* trigonal Al<sub>3</sub>YSe<sub>6</sub> (P-31c): r2SCAN net magnetic moment 0.00 μB per atom
* hexagonal barium monoselenide (P6<sub>3</sub>/mmc): HSE06 net magnetic moment 0.00 μB per atom
* monoclinic MgCaSrTeO<sub>6</sub> (Pc): r2SCAN net magnetic moment 0.00 μB per atom
* cubic CoFeTi<sub>2</sub> (Fm-3m): r2SCAN net magnetic moment 0.24 μB per atom
* monoclinic Ta<sub>40</sub>ScSb<sub>8</sub>Se<sub>8</sub> (C2): r2SCAN net magnetic moment 0.00 μB per atom
* Bi3Zr2Te4 (P-3): r2SCAN+rVV10 net magnetic moment 0.00 μB per atom
* tetragonal Al<sub>12</sub>Ti (I4/m): r2SCAN net magnetic moment 0.00 μB per atom
* orthorhombic KBC<sub>7</sub> (Pmmm): r2SCAN net magnetic moment 0.00 μB per atom
* CdZn2BeTe4 (Pmn21): r2SCAN+rVV10 net magnetic moment 0.00 μB per atom
* orthorhombic SnMg<sub>31</sub>Te<sub>24</sub>S<sub>8</sub> (Cmm2): HSEsol net magnetic moment 0.00 μB per atom
* 1T-silicon ditelluride: r2SCAN+rVV10 net magnetic moment 0.00 μB per atom
* monoclinic CdMgBi<sub>2</sub>CaI<sub>2</sub>Br<sub>10</sub> (C2): r2SCAN net magnetic moment 0.00 μB per atom
* triclinic Pb<sub>4</sub>In<sub>2</sub>Ca (P-1): r2SCAN net magnetic moment 0.00 μB per atom
* orthorhombic zirconium monogermanide (Cmcm): r2SCAN+rVV10 net magnetic moment 0.00 μB per atom
* orthorhombic Al<sub>9</sub>Mn<sub>3</sub>Y<sub>2</sub> (Cmcm): r2SCAN net magnetic moment 0.55 μB per atom
* cubic IrTiSi (F-43m): r2SCAN net magnetic moment 0.31 μB per atom
* monoclinic FeMg<sub>2</sub>Li<sub>3</sub>O<sub>6</sub> (C2/m): r2SCAN+U (remark: the magnetic order is undecided) net magnetic moment 0.25 μB per atom
* tetragonal Zr<sub>3</sub>Ca<sub>2</sub>Ge<sub>4</sub> (P4<sub>1</sub>2<sub>1</sub>2): PBEsol net magnetic moment 0.00 μB per atom
* monoclinic Gd<sub>2</sub>La<sub>4</sub>O<sub>9</sub> (C2/m): HSE06 (remark: the magnetic order is undecided) net magnetic moment 0.00 μB per atom
* hexagonal AlPt (P6<sub>3</sub>/mmc): r2SCAN net magnetic moment 0.00 μB per atom
* tetragonal aluminium antimonate (I4<sub>1</sub>md): HSE06 net magnetic moment 0.00 μB per atom
* hexagonal Ta<sub>3</sub>AsS<sub>6</sub> (P6<sub>3</sub>22): r2SCAN net magnetic moment 0.00 μB per atom
* orthorhombic Zr<sub>2</sub>HfN<sub>4</sub> (Cmcm): r2SCAN net magnetic moment 0.00 μB per atom
* Nb2Se (P4/nmm): r2SCAN+rVV10 net magnetic moment 0.00 μB per atom